| Formula | Space group | Method | Remark | Result |
|---|---|---|---|---|
| Ag2HgSiO4 | Pmn21 | DFT (r2SCAN) | doubtful: the gap is so narrow that the bands may be inverted | hole mass (harmonic mean over directions) 2.989 m_e |
| orthorhombic ordered Mg$_{0.25}$Zn$_{0.75}$Te$_{0.25}$S$_{0.5}$Se$_{0.25}$ | #38 | DFT (r2SCAN) | - | hole mass (harmonic mean over directions) 0.441 m_e; highest zone-centre vibration of the computed cell 372.1 cm⁻¹; energy of mixing from MgZn3S3Se and MgZn3Te3Se in the Amm2 structure 60.91 meV/atom |
| trigonal ordered Zn$_{0.25}$Cd$_{0.75}$Te | #156 | DFT (LDA) | - | hole mass (harmonic mean over directions) 0.173 m_e; shear modulus (Hill average) 14.83 GPa; Young's modulus (Hill average) 40.37 GPa; elastic constant C11 68.94 GPa; elastic constant C12 40.23 GPa |
| tetragonal N$_{2}$SiSr | #122 | GLLB-SC | - | hole mass (harmonic mean over directions) 1.600 m_e |
| rhombohedral BiBr$_{6}$CsLi$_{2}$ | #148 | MS1 | - | hole mass (harmonic mean over directions) 2.631 m_e |
| Cs2ZnF4 | I4/mmm | r2SCAN+D4+SOC | doubtful | hole mass (harmonic mean over directions) 4.710 m_e |
| triclinic Br$_{2}$I$_{4}$InK$_{2}$Sc | #2 | r2SCAN-L | - | hole mass (harmonic mean over directions) 0.970 m_e |
| Sn4TeSeS6 | R3m | optPBE-vdW | doubtful: the gap is so narrow that the bands may be inverted | hole mass (harmonic mean over directions) 0.867 m_e |
| trigonal GaHKP | #156 | DFT-PBEsol | doubtful | hole mass (harmonic mean over directions) 0.299 m_e |
| orthorhombic CdLi$_{2}$Se$_{2}$SnTe$_{2}$ | #42 | DFT (LDA) | - | hole mass (harmonic mean over directions) 0.262 m_e; highest zone-centre vibration of the computed cell 415.0 cm⁻¹; energy of mixing from Li2CdSnTe4 and Li2CdSnSe4 in the I-42m structure 9.041 meV/atom |
| cubic AlMg$_{4}$NbO$_{8}$ | #216 | DFT (r2SCAN) | - | hole mass (harmonic mean over directions) 1.814 m_e |
| cubic HfIrLiSn | #216 | DFT (LDA) | - | hole mass (harmonic mean over directions) 0.627 m_e; shear modulus (Hill average) 88.41 GPa; Young's modulus (Hill average) 227.7 GPa; elastic constant C11 251.6 GPa; elastic constant C12 142.3 GPa |
| trigonal Al$_{2}$InN$_{6}$Sc$_{3}$ | #164 | vdW-DF2 | - | hole mass (harmonic mean over directions) 0.659 m_e |
| tetragonal Cd$_{6}$S$_{3}$Se$_{2}$Te | #115 | DFT (LDA) | doubtful | hole mass (harmonic mean over directions) 0.153 m_e |
| cubic AgCsF$_{6}$FrGa | #216 | DFT-PBEsol | doubtful | hole mass (harmonic mean over directions) 2.226 m_e |
| tetragonal Be$_{4}$CdS$_{4}$Se | #119 | DFT (r2SCAN) | - | hole mass (harmonic mean over directions) 0.530 m_e |
| rhombohedral ordered Sn$_{0.125}$Si$_{0.875}$C | #160 | mTASK | - | hole mass (harmonic mean over directions) 0.548 m_e |
| monoclinic ordered Mg$_{0.5}$Cd$_{0.5}$Te$_{0.25}$S$_{0.75}$ | #6 | hybrid DFT (HSE06) | - | hole mass (harmonic mean over directions) 0.392 m_e |
| orthorhombic BrI$_{3}$Rb$_{2}$Sn | #71 | DFT (LDA) | - | hole mass (harmonic mean over directions) 0.089 m_e |
| orthorhombic Al$_{5}$As$_{2}$BiSe$_{3}$ | #25 | MS1 | - | hole mass (harmonic mean over directions) 0.263 m_e; energy of mixing from Al5As3Se3 and Al5Bi3Se3 in the Pmm2 structure 19.04 meV/atom |
| tetragonal AsCsMg$_{4}$P$_{2}$ | #123 | DFT-PBEsol | - | hole mass (harmonic mean over directions) 1.309 m_e; shear modulus (Hill average) 19.31 GPa; Young's modulus (Hill average) 47.72 GPa; elastic constant C11 84.71 GPa; elastic constant C12 14.66 GPa |
| LiCNS | R3m | DFT-PBEsol | - | hole mass (harmonic mean over directions) 1.359 m_e; shear modulus (Hill average) 4.98 GPa; Young's modulus (Hill average) 13.51 GPa; elastic constant C11 17.00 GPa; elastic constant C12 10.92 GPa |
| tetragonal Ag$_{3}$I$_{4}$Li | #121 | r2SCAN+D3(BJ) | - | hole mass (harmonic mean over directions) 0.614 m_e |
| monoclinic ordered SiSe$_{0.5}$S$_{1.5}$ | #4 | r2SCAN+D3(BJ) | - | hole mass (harmonic mean over directions) 1.978 m_e; highest zone-centre vibration of the computed cell 598.5 cm⁻¹; energy of mixing from SiS2 and SiSe2 in the P21/c structure 5.071 meV/atom |